Calculated properties

Au(110) (Fm$\bar{3}$m) covered by HfO$_2$(100) (P4$_2$/nmc) (distorted by relaxation) was studied in r2SCAN+rVV10 (remark: this method missed its lab check), where its film-normal component of the film material's bulk static dielectric tensor equals 89.9 and its surface-normal component of the film material's bulk electronic dielectric tensor equals 4.92.

Within r2SCAN+rVV10, graphene covered by BaF$_2$(111) (Fm$\bar{3}$m) (remark: this method missed its lab check) is found to have a film-normal component of the film material's bulk static dielectric tensor of 7.33 and a surface-normal component of the film material's bulk electronic dielectric tensor of 2.30.

MoO$_2$(001) (P4$_2$/mnm) covered by SiO$_2$(001) (I$\bar{4}$2d) was studied in r2SCAN+rVV10 (remark: this method missed its lab check), where its film-normal component of the film material's bulk static dielectric tensor equals 4.02 and its surface-normal component of the film material's bulk electronic dielectric tensor equals 2.21.

Within r2SCAN+rVV10, Ta(110) (Im$\bar{3}$m) covered by LaLuO$_3$(100) (Pnma) (remark: this method missed its lab check) is found to have a film-normal component of the film material's bulk static dielectric tensor of 25.0 and a surface-normal component of the film material's bulk electronic dielectric tensor of 4.44.

WSe$_2$ monolayer covered by LaYO$_3$(110) (Pnma) was studied in r2SCAN+rVV10 (remark: this method missed its lab check), where its film-normal component of the film material's bulk static dielectric tensor equals 36.0 and its surface-normal component of the film material's bulk electronic dielectric tensor equals 4.25.

Within r2SCAN+rVV10, MoSe$_2$ monolayer covered by BN(0001) (P6$_3$/mmc) (remark: this method missed its lab check) is found to have a film-normal component of the film material's bulk static dielectric tensor of 3.34 and a surface-normal component of the film material's bulk electronic dielectric tensor of 2.77.

Within r2SCAN+rVV10, Pnma YF3(010) on I41/amd Mo2N(001) (remark: this method missed its lab check) is found to have a film-normal component of the film material's bulk static dielectric tensor of 8.93 and a surface-normal component of the film material's bulk electronic dielectric tensor of 2.59.

WC(10$\bar{1}$0) (P$\bar{6}$m2) covered by LaOCl(001) (P4/nmm) was studied in r2SCAN+rVV10 (remark: this method missed its lab check), where its film-normal component of the film material's bulk static dielectric tensor equals 10.5 and its surface-normal component of the film material's bulk electronic dielectric tensor equals 3.95.